Calculated properties

At the r2SCAN+rVV10 level, the band of the Si-H stretch of SiH bonded to three Si (2 modes per cell) at the reacting site before the step SiH3* → SiH* + H2(g) (at two bonded surface atoms (Ge-SiH3 and Ge-H)) on Si(110) with adsorbed H covering the rest of the surface (computational cell 1.3 nm² in area) (remark: not checked against measurements; this method's intensities are noisy on Si and Ge, and weak ones by twofold or more) shows an IR band intensity per simulation cell (electric field along the surface normal) of 15 km/mol.
According to GGA-PBEsol, the band of the Hf-O stretch of OH bonded to Hf (the 3rd highest in wavenumber of 3 such; 2 modes per cell) at the reacting site before the step Hf-O-H* + SiCl4 → Hf-O-SiCl3* + HCl (earlier: HfCl4 binds at O-H and loses Cl as HCl, then H2O replaces the grafted group's Cl with OH, releasing HCl (three times)) on OH-terminated α-cristobalite SiO2(101) with 4.9 single Si-OH groups per nm² (computational cell 1.6 nm² in area) (remark: not checked against measurements; rough, from few k-points) has an I_IR per cell (in-plane, x + y) of 410 km/mol.